Simulation summary

Calculations on BiCHf₂ (#194) (spin-orbit: if heavy) with the Boltzmann equation for a metal (on r²SCAN's electron-phonon coupling, with PBEsol's spin-orbit correction) yield a phonon-limited resistivity at 300 K in r2SCAN, with any correction for spin-orbit coupling of 22.33 μΩ cm, a phonon-limited resistivity at 300 K along the best direction in r2SCAN, with any correction for spin-orbit coupling of 16.83 μΩ cm, a ratio of the highest to the lowest resistivity by direction in r2SCAN, with any correction for spin-orbit coupling of 3.82, a mean free path of electrons at 300 K in r2SCAN, with any correction for spin-orbit coupling of 6.1 nm, a Drude lifetime of the electrons at 300 K in r2SCAN, with any correction for spin-orbit coupling of 7.8 fs and a resistivity at 300 K of a square wire 8 nm wide in r2SCAN, with any correction for spin-orbit coupling of 25.0 μΩ cm. With phonons alone in r²SCAN, at 300 K, we obtain for α-Zr (P63/mmc) (spin-orbit: if heavy) a phonon-limited resistivity at 300 K in r2SCAN, with any correction for spin-orbit coupling of 42.15 μΩ cm and a mean free path of electrons at 300 K in r2SCAN, with any correction for spin-orbit coupling of 3.9 nm. With phonons alone in r²SCAN, at 300 K, we obtain for Al₅Cu₅Sr₂ (#65) (spin-orbit: if heavy) a phonon-limited resistivity at 300 K in r2SCAN, with any correction for spin-orbit coupling of 17.13 μΩ cm and a mean free path of electrons at 300 K in r2SCAN, with any correction for spin-orbit coupling of 8.9 nm. With phonons alone in r²SCAN, at 300 K, we obtain for Li₈Mg (#148) (spin-orbit: if heavy) a phonon-limited resistivity at 300 K in r2SCAN, with any correction for spin-orbit coupling of 16.47 μΩ cm and a mean free path of electrons at 300 K in r2SCAN, with any correction for spin-orbit coupling of 7.6 nm. With phonons alone in r²SCAN, at 300 K, we obtain for La3NiGa (Pmc21) (spin-orbit: if heavy) a phonon-limited resistivity at 300 K in r2SCAN, with any correction for spin-orbit coupling of 286.73 μΩ cm and a mean free path of electrons at 300 K in r2SCAN, with any correction for spin-orbit coupling of 0.9 nm. Calculations on C54-Si₂Ti (spin-orbit: if heavy) with phonons alone in r²SCAN, at 300 K yield a phonon-limited resistivity at 300 K in r2SCAN, with any correction for spin-orbit coupling of 11.13 μΩ cm and a mean free path of electrons at 300 K in r2SCAN, with any correction for spin-orbit coupling of 12.2 nm. Calculations on SbSe₇Sn₄ (#164) (spin-orbit: if heavy) with the Boltzmann equation for a metal (on r²SCAN's electron-phonon coupling, with PBEsol's spin-orbit correction) yield a phonon-limited resistivity at 300 K in r2SCAN, with any correction for spin-orbit coupling of 369.13 μΩ cm, a phonon-limited resistivity at 300 K along the best direction of 292.12 μΩ cm, a ratio of the highest to the lowest resistivity by direction of 2.67, a mean free path of electrons at 300 K in r2SCAN, with any correction for spin-orbit coupling of 1.6 nm, a Drude lifetime of the electrons at 300 K in r2SCAN, with any correction for spin-orbit coupling of 3.3 fs and a resistivity at 300 K of a square wire 8 nm wide in r2SCAN, with any correction for spin-orbit coupling of 328.2 μΩ cm. Calculations on GaSr₂ (#62) (spin-orbit: if heavy) with phonons alone in r²SCAN, at 300 K yield a phonon-limited resistivity at 300 K in r2SCAN, with any correction for spin-orbit coupling of 195.97 μΩ cm and a mean free path of electrons at 300 K in r2SCAN, with any correction for spin-orbit coupling of 2.4 nm. Calculations on CTaV₂ (#12) (spin-orbit: if heavy) with the Boltzmann equation for a metal (on r²SCAN's electron-phonon coupling, with PBEsol's spin-orbit correction) yield a phonon-limited resistivity at 300 K in r2SCAN, with any correction for spin-orbit coupling of 16.01 μΩ cm, a phonon-limited resistivity at 300 K along the best direction in r2SCAN, with any correction for spin-orbit coupling of 7.96 μΩ cm, a ratio of the highest to the lowest resistivity by direction in r2SCAN, with any correction for spin-orbit coupling of 7.90, a mean free path of electrons at 300 K in r2SCAN, with any correction for spin-orbit coupling of 8.2 nm, a Drude lifetime of the electrons at 300 K of 17.0 fs and a resistivity at 300 K of a square wire 8 nm wide in r2SCAN, with any correction for spin-orbit coupling of 12.9 μΩ cm. With the Boltzmann equation for a metal (on r²SCAN's electron-phonon coupling, with PBEsol's spin-orbit correction), we obtain for Nb₂PtTe₆ (#12) (spin-orbit: if heavy) a phonon-limited resistivity at 300 K in r2SCAN, with any correction for spin-orbit coupling of 141.58 μΩ cm, a phonon-limited resistivity at 300 K along the best direction of 71.30 μΩ cm, a ratio of the highest to the lowest resistivity by direction of 5.62, a mean free path of electrons at 300 K in r2SCAN, with any correction for spin-orbit coupling of 3.5 nm, a Drude lifetime of the electrons at 300 K in r2SCAN, with any correction for spin-orbit coupling of 8.5 fs and a resistivity at 300 K of a square wire 8 nm wide in r2SCAN, with any correction for spin-orbit coupling of 87.3 μΩ cm. Calculations on Cu₈In (#162) (spin-orbit: if heavy) with phonons alone in r²SCAN, at 300 K yield a phonon-limited resistivity at 300 K in r2SCAN, with any correction for spin-orbit coupling of 3.69 μΩ cm and a mean free path of electrons at 300 K in r2SCAN, with any correction for spin-orbit coupling of 22.2 nm. Calculations on La₃OZn (#63) (spin-orbit: if heavy) with phonons alone in r²SCAN, at 300 K yield a phonon-limited resistivity at 300 K in r2SCAN, with any correction for spin-orbit coupling of 108.92 μΩ cm and a mean free path of electrons at 300 K in r2SCAN, with any correction for spin-orbit coupling of 2.1 nm. Calculations on GeOTi₃ (#63) (spin-orbit: if heavy) with phonons alone in r²SCAN, at 300 K yield a phonon-limited resistivity at 300 K in r2SCAN, with any correction for spin-orbit coupling of 47.57 μΩ cm and a mean free path of electrons at 300 K in r2SCAN, with any correction for spin-orbit coupling of 4.7 nm. Calculations on BaSi (Cmcm) (spin-orbit: if heavy) with phonons alone in r²SCAN, at 300 K yield a phonon-limited resistivity at 300 K in r2SCAN, with any correction for spin-orbit coupling of 69.55 μΩ cm and a mean free path of electrons at 300 K in r2SCAN, with any correction for spin-orbit coupling of 11.2 nm. With the Boltzmann equation for a metal (on r²SCAN's electron-phonon coupling, with PBEsol's spin-orbit correction), we obtain for C₂Sc₂Ta (#164) (spin-orbit: if heavy) a phonon-limited resistivity at 300 K in r2SCAN, with any correction for spin-orbit coupling of 16.96 μΩ cm, a phonon-limited resistivity at 300 K along the best direction of 12.28 μΩ cm, a ratio of the highest to the lowest resistivity by direction of 5.80, a mean free path of electrons at 300 K in r2SCAN, with any correction for spin-orbit coupling of 10.8 nm, a Drude lifetime of the electrons at 300 K in r2SCAN, with any correction for spin-orbit coupling of 18.1 fs and a resistivity at 300 K of a square wire 8 nm wide in r2SCAN, with any correction for spin-orbit coupling of 24.5 μΩ cm. Calculations on MnP-type GePt (spin-orbit: if heavy) with the Boltzmann equation for a metal (on r²SCAN's electron-phonon coupling, with PBEsol's spin-orbit correction) yield a phonon-limited resistivity at 300 K in r2SCAN, with any correction for spin-orbit coupling of 27.57 μΩ cm, a phonon-limited resistivity at 300 K along the best direction of 23.33 μΩ cm, a ratio of the highest to the lowest resistivity by direction of 1.35, a mean free path of electrons at 300 K in r2SCAN, with any correction for spin-orbit coupling of 7.5 nm, a Drude lifetime of the electrons at 300 K in r2SCAN, with any correction for spin-orbit coupling of 9.8 fs and a resistivity at 300 K of a square wire 8 nm wide in r2SCAN, with any correction for spin-orbit coupling of 42.7 μΩ cm. Calculations on S₂Sc₃Se₂ (#166) (spin-orbit: if heavy) with phonons alone in r²SCAN, at 300 K yield a phonon-limited resistivity at 300 K in r2SCAN, with any correction for spin-orbit coupling of 97.66 μΩ cm and a mean free path of electrons at 300 K in r2SCAN, with any correction for spin-orbit coupling of 3.6 nm. Calculations on NbNi4Ag (F-43m) (spin-orbit: if heavy) with phonons alone in r²SCAN, at 300 K yield a phonon-limited resistivity at 300 K in r2SCAN, with any correction for spin-orbit coupling of 32.77 μΩ cm and a mean free path of electrons at 300 K in r2SCAN, with any correction for spin-orbit coupling of 8.3 nm. Calculations on ordered Hf₀.₂₅Zr₀.₇₅N (#221) (spin-orbit: if heavy) with the Boltzmann equation for a metal (on r²SCAN's electron-phonon coupling, with PBEsol's spin-orbit correction) yield a phonon-limited resistivity at 300 K in r2SCAN, with any correction for spin-orbit coupling of 14.91 μΩ cm, a phonon-limited resistivity at 300 K along the best direction in r2SCAN, with any correction for spin-orbit coupling of 14.91 μΩ cm, a ratio of the highest to the lowest resistivity by direction in r2SCAN, with any correction for spin-orbit coupling of 1.00, a mean free path of electrons at 300 K in r2SCAN, with any correction for spin-orbit coupling of 4.7 nm, a Drude lifetime of the electrons at 300 K in r2SCAN, with any correction for spin-orbit coupling of 4.2 fs and a resistivity at 300 K of a square wire 8 nm wide in r2SCAN, with any correction for spin-orbit coupling of 21.3 μΩ cm. With phonons alone in r²SCAN, at 300 K, we obtain for CuGa₇Sr₂ (#99) (spin-orbit: if heavy) a phonon-limited resistivity at 300 K in r2SCAN, with any correction for spin-orbit coupling of 20.55 μΩ cm and a mean free path of electrons at 300 K of 8.01 nm. With phonons alone in r²SCAN, at 300 K, we obtain for Mo₇Nb₉ (#123) (spin-orbit: if heavy) a phonon-limited resistivity at 300 K in r2SCAN, with any correction for spin-orbit coupling of 6.99 μΩ cm and a mean free path of electrons at 300 K in r2SCAN, with any correction for spin-orbit coupling of 10.9 nm. Calculations on Ni₅SnZn₂ (#65) (spin-orbit: if heavy) with the Boltzmann equation for a metal (on r²SCAN's electron-phonon coupling, with PBEsol's spin-orbit correction) yield a phonon-limited resistivity at 300 K in r2SCAN, with any correction for spin-orbit coupling of 12.50 μΩ cm, a phonon-limited resistivity at 300 K along the best direction in r2SCAN, with any correction for spin-orbit coupling of 10.12 μΩ cm, a ratio of the highest to the lowest resistivity by direction in r2SCAN, with any correction for spin-orbit coupling of 2.17, a mean free path of electrons at 300 K in r2SCAN, with any correction for spin-orbit coupling of 18.4 nm, a Drude lifetime of the electrons at 300 K of 38.6 fs and a resistivity at 300 K of a square wire 8 nm wide in r2SCAN, with any correction for spin-orbit coupling of 30.6 μΩ cm. Calculations on Ba₃LaO₄ (#166) (spin-orbit: if heavy) with phonons alone in r²SCAN, at 300 K yield a phonon-limited resistivity at 300 K in r2SCAN, with any correction for spin-orbit coupling of 52.46 μΩ cm and a mean free path of electrons at 300 K in r2SCAN, with any correction for spin-orbit coupling of 5.8 nm. With the Boltzmann equation for a metal (on r²SCAN's electron-phonon coupling, with PBEsol's spin-orbit correction), we obtain for HfNb2C2 (R-3m) (spin-orbit: if heavy) a phonon-limited resistivity at 300 K in r2SCAN, with any correction for spin-orbit coupling of 17.83 μΩ cm, a phonon-limited resistivity at 300 K along the best direction of 16.88 μΩ cm, a ratio of the highest to the lowest resistivity by direction of 1.19, a mean free path of electrons at 300 K in r2SCAN, with any correction for spin-orbit coupling of 13.3 nm, a Drude lifetime of the electrons at 300 K in r2SCAN, with any correction for spin-orbit coupling of 21.1 fs and a resistivity at 300 K of a square wire 8 nm wide in r2SCAN, with any correction for spin-orbit coupling of 41.1 μΩ cm.